Computed values

Mn4Fe2Ga3 in I4/mmm, (110) surface; r2SCAN meta-GGA; surface energy per unit area 1.43 J m-2
(111)-oriented half-Heusler LiMgBi surface; r2SCAN meta-GGA (remark: may be polar); surface energy per unit area 0.48 J m-2
Li3AgZn in R3m, (10-11) surface; r2SCAN meta-GGA; surface energy per unit area 0.71 J m-2
(0001)-oriented LaAl₃Ge₃ surface in No. 148; r2SCAN meta-GGA; surface energy per unit area 0.80 J m-2
Ag2HgSiS4 in I-42m, (112) surface; r2SCAN meta-GGA; surface energy per unit area 0.41 J m-2
Y3In in P63/mmc, (0001) surface; GGA-PBEsol; surface energy per unit area 1.07 J m-2
Au2Ge in Pbcn, (001) surface; r2SCAN meta-GGA; surface energy per unit area 0.51 J m-2
(102̄)-oriented Ni₂V₄O₉ surface in No. 9; r2SCAN meta-GGA; surface energy per unit area 1.22 J m-2
(110)-oriented cadmium diarsenide surface in No. 98; r2SCAN meta-GGA; surface energy per unit area 0.60 J m-2
MgGeP2 in I-42d, (102) surface; r2SCAN meta-GGA; surface energy per unit area 0.84 J m-2
(112̄2)-oriented NbSn surface in No. 194; r2SCAN meta-GGA; surface energy per unit area 0.39 J m-2
(100)-oriented Al₂TeSe₄ surface in No. 87; r2SCAN+rVV10; surface energy per unit area 0.35 J m-2